Computed values

Formula & Space group & Case & Method & Remark & Result \\
\hline
elementary step CH$_{3}$C(CH)OH* + * → CH$_{2}$C(CH)OH* + H* on Ru(0001) & - & - & rev-vdW-DF2 & this method missed its lab check & E$_{TS}$ − E$_{IS}$, with the adsorbed reactant as initial state 0.69 eV \\
diamond cubic Si & Fd$\bar{3}$m & iron–zinc complex (Fe$_{\mathrm{i}}$–Zn$_{\mathrm{Si}}$), charge -1, spin 3/2, about C3v symmetry, nucleus: Si with 4 Si at 2.35 to 2.39 Å and 1 Fe at 2.80 Å, 2.8 Å from the atom with the most spin, mean of 3 alike & DD-PBE0 on HSE06 geometries & - & local spin population from Voronoi analysis -0.018 electrons \\